First-principles data

Q: What does DFT (r2SCAN) give for PdCuIn4 (I422)?
A: The formation energy is -0.2 eV/atom.

Task: estimate the hybrid DFT (HSE06) result for LaNiRuSi2 (I-4m2).
Answer: calculated energy gap 0.0 eV